Calculated properties

Task: estimate the r²SCAN with hybrid band edges result for an a-Ta₀.₉Si₀.₁O₂.₄₅/SiGe gate stack (remark: a learned potential made the glass; this method failed its lab check).
Answer: electron barrier 1.037 eV and hole barrier 3.871 eV

Q: What does r²SCAN+rVV10 with HSE06 band edges give for P-6m2 WN(0001) on Cm B4C(010) (remark: this method failed a lab check: a barrier's change between two metals on one substrate)?
A: The electron barrier is 2.20 eV and the hole barrier is 1.59 eV.

Q: What does r²SCAN+rVV10 with HSE06 band edges give for I4/mcm Ir₃Si (001)/P6₃/mmc boron nitride (0001) (remark: this method failed a lab check: a barrier's change between two metals on one substrate)?
A: The electron barrier is 3.24 eV and the hole barrier is 2.28 eV.

Task: estimate the r²SCAN+rVV10 with HSE06 band edges result for Pm-3m TmIn3(100) on Pa-3 ZnSe2(100) (remark: this method failed a lab check: a barrier's change between two metals on one substrate; 4f levels left out).
Answer: electron barrier 0.93 eV and hole barrier 0.72 eV

Task: estimate the r²SCAN+rVV10 with HSE06 band edges result for a film of iron (110) on bismuth oxide (−101).
Answer: electron barrier 1.46 eV

Q: What does r²SCAN with HSE06 band edges give for Hf2Ga on ZnO(000-1) (remark: this method failed its lab check)?
A: The electron barrier is -0.42 eV and the hole barrier is 2.92 eV.

Task: estimate the r²SCAN with HSE06 band edges result for Sc2Pt on ZnSe(001) (remark: this method failed its lab check).
Answer: electron barrier 0.80 eV and hole barrier 1.49 eV

Q: What does r²SCAN with HSE06 band edges give for silicon (110) covered by dimolybdenum carbide (remark: this method failed its lab check)?
A: The electron barrier is 0.41 eV and the hole barrier is 0.71 eV.

Task: estimate the r²SCAN with HSE06 band edges result for NbCrN on Ge(001) (remark: this method failed its lab check).
Answer: electron barrier 0.55 eV and hole barrier 0.11 eV

Task: estimate the r²SCAN+rVV10 with HSE06 band edges result for Cu3Au(111) on SiO2(0001) (quartz structure).
Answer: electron barrier 2.68 eV

Q: What does r²SCAN with HSE06 band edges give for In₂AsP (110) covered by Nb₃Rh (remark: this method failed its lab check)?
A: The electron barrier is 0.02 eV and the hole barrier is 0.73 eV.

Q: What does r²SCAN+rVV10 with HSE06 band edges give for a film of gold (111) on lithium niobate (11−20)?
A: The electron barrier is 1.40 eV.

Q: What does r²SCAN+rVV10 with HSE06 band edges give for I4/mcm CuAl2(101) on Pna21 MgSiN2(100) (remark: this method failed a lab check: a barrier's change between two metals on one substrate)?
A: The electron barrier is 3.11 eV and the hole barrier is 2.48 eV.

Q: What does r²SCAN with HSE06 band edges give for 3C-SiC (110) covered by PtSn₂ (remark: this method failed its lab check)?
A: The electron barrier is 0.63 eV and the hole barrier is 1.59 eV.

Q: What does r²SCAN with HSE06 band edges give for ZrSi on Ge(111)?
A: The electron barrier is 0.50 eV and the hole barrier is 0.16 eV.

Q: What does r²SCAN+rVV10 with HSE06 band edges give for I4/mmm titanium trialuminide (001)/F-43m YNiBi (110) (remark: this method failed a lab check: a barrier's change between two metals on one substrate)?
A: The electron barrier is 0.23 eV and the hole barrier is -0.01 eV.